Simulation summary

Crystal, Space group, System, Functional, Remark, Result, observed
V3Ta3N10, "Amm2, no. 38", "+1% biaxial strain in the (001) plane, other dimensions held", TM, doubtful, conduction-band effective mass 0.72 m₀, -
Cr3Si-type PtTi3, -, -, SevenNet-l3i5 (machine-learned potential), -, longitudinal wave velocity of the polycrystalline aggregate 4.940 km s⁻¹; transverse wave speed cT in a polycrystalline solid 2.160 km s⁻¹; θD^el 287.9 K, -
silver antimony disulfide (AgSbS2), "R-3m, no. 166", -, DFT (LDA), -, E_f -0.3 eV per atom, "AgSbS2 (phase not stated): formation enthalpy = -0.267 eV/atom (298 K, EMF)"
GdF3, P63/mmc, -, DFT-PBEsol, doubtful, maximum atom-resolved spin moment 6.822 μB, -